First-principles data

DD-PBE0 on HSE06 geometries gives Al on Zr's site next to F on O's site in monoclinic ZrO2 (space group P21/c) (charge +1, spin 1/2, on the O site with 3 Zr at a mean 2.09 Å, about C1 symmetry, nucleus: O with 3 Zr at 2.05 to 2.17 Å, 2.74 Å from the atom with the most spin) (remark: a lower, rearranged state exists) a ¹⁷O A_iso of -6.48 MHz, an electron–nuclear dipolar coupling constant T for ¹⁷O (A∥ = A_iso + 2T) of -8.52 MHz, an electric quadrupole interaction constant eQV_zz/h of O-17 of -0.54 MHz and a ∫(ρ↑ − ρ↓) dV over the atom's Voronoi cell of 0.049 electrons. PBEsol on HSE06 geometries predicts that Ta on Hf's site in HfO2 (space group Pca21) (charge -1, spin 1, about C1 symmetry, nucleus: O with 3 Hf at 2.14 to 2.20 Å and 1 Ta at 2.17 Å, 2.17 Å from the atom with the most spin) (remark: the electron may be partly the host's own) has a ¹⁷O A_iso of 1.69 MHz, an electron–nuclear dipolar coupling constant T for ¹⁷O (A∥ = A_iso + 2T) of 1.29 MHz, an electric quadrupole interaction constant eQV_zz/h of O-17 of -0.95 MHz and a ∫(ρ↑ − ρ↓) dV over the atom's Voronoi cell of 0.060 electrons.